First-principles data

gaseous SOF3⁻, singlet, anion of: trifluorooxosulfur | ωB97X-D3(BJ) | maximum bond angle θ(F-S-O): 106 deg